Nb5VIn2 [No. 139] / LDA (VWN) / average DOS within approximately ±0.2 eV of the Fermi level 0.627 states/eV per atom
CoFI [No. 11] / BEEF-vdW / maximum local spin moment 2.521 μ_B